Simulation summary

tetragonal Zn2PSe4 (space group I-42m, tetragonal) by SevenNet-l3i5 (machine-learned potential) → elastic stiffness constant C44 16.30 GPa, ν_H 0.345, longitudinal acoustic velocity (polycrystalline average) 3.290 km/s, aggregate shear-wave velocity V_S 1.601 km/s, Θ_D (elastic) 184.2 K
hexagonal Al3RhLa3Ge2 (space group P-62m, hexagonal) by PET-MAD-S 1.6 (machine-learned potential) → elastic stiffness constant C44 63.63 GPa, ν_H 0.253, longitudinal acoustic velocity (polycrystalline average) 4.437 km/s, aggregate shear-wave velocity V_S 2.551 km/s, Θ_D (elastic) 299.3 K
tetragonal SnCd2GeP4 (space group I-4, tetragonal) by MACE-MPA-0+D3(BJ) (machine-learned potential) → elastic stiffness constant C44 30.19 GPa, ν_H 0.363, longitudinal acoustic velocity (polycrystalline average) 4.723 km/s, aggregate shear-wave velocity V_S 2.187 km/s, Θ_D (elastic) 254.5 K
trigonal Cd2Hg2S3Se (space group P3m1, trigonal) by PBEsol → elastic stiffness constant C44 13.17 GPa, ν_H 0.376, longitudinal acoustic velocity (polycrystalline average) 3.497 km/s, aggregate shear-wave velocity V_S 1.561 km/s, Θ_D (elastic) 177.3 K